Simulation summary

Within r2SCAN with HSE06 band edges, Al on Cu's site in Cu2Al2TeS3 (space group C2) (in the growth that favours it most) (remark: further charges may be stable) is found to have a formation energy with Fermi level at valence band top (charge +2) of -0.81 eV, a formation energy with Fermi level at valence band top (charge +1) of 0.70 eV and a formation energy with Fermi level at valence band top (charge 0) of 2.11 eV.

Within r2SCAN+rVV10, BiCuP₂Se₆ (space group P3̄1c, trigonal) is found to have an exfoliation energy of 17.1 meV/Å², an exfoliation energy of 63 meV/atom and a layer ionisation energy of 5.29 eV.

A (110) slab of calcium zirconium oxide Ca₂ZrO₄ (space group Pbam, orthorhombic) (top layer Ca, then O, from the bulk band edges) was studied in r2SCAN, where its ionization energy equals 4.51 eV.

The (100) surface of Y3Zn3Al2 (space group Cmcm) (ending in Y3Zn3Al2 over Y3Zn3Al2) was studied in r2SCAN, where its tensile surface stress averaged over directions equals 1.3 N/m.